Crystal & System & Method & Remark & Result \\
\hline
densified SiO2 glass & one CO2 molecule, min.-energy site, 1 cell, d(center–nearest atom) = 2.01 Å in pristine glass, min. contact d(C···O) = 2.47 Å & PBE0-D3(BJ) on r2SCAN+rVV10 geometries & not checked against measurements; the glass is a bond-switching model & solution energy (from the free gas, negative if bound) 0.42 eV \\
amorphous InGaZnO4 quenched at 3 K/ps & O atom (bonded to 1 In, 2 Ga and 1 Zn; 2.81 Å from the defect) at an O vacancy (charge 0; the missing O was bonded to 3 In; nearest metals In at 1.9 Å, In at 2.0 Å, In at 2.1 Å, Zn at 2.9 Å and Ga at 3.4 Å) & HSE06 on r2SCAN geometries & such values missed their lab check; a learned potential made the glass & quadrupole coupling C_Q of ¹⁷O 3.21 MHz \\
La–Os pair (neutral atoms, isolated) & lab energies for Os on stationary La, classical scattering off the repulsive wall of the lowest electronic state found & scalar-relativistic r2SCAN & not checked against measurements & nuclear stopping cross section (at 237 eV) 615 eV Å²; nuclear stopping cross section (at 711 eV) 1280 eV Å²; nuclear stopping cross section (at 2369 eV) 2560 eV Å²; nuclear stopping cross section (at 7108 eV) 4350 eV Å² \\
Si0.5Ge0.5(100) with Si–OH and Ge–H on every dimer, alternating sides along the dimer row & surface Si atom (bonded to O and 3 Ge; 1.5 Å below the surface's top heavy atom) & HSE06 ΔSCF on r2SCAN+rVV10 geometries & one random arrangement of the alloy & core-level Si 2p3/2 binding energy (from the vacuum level, calibrated to one measured line) 104.65 eV; core-level Si 2p3/2 binding-energy shift (relative to the substrate's own line) 0.91 eV \\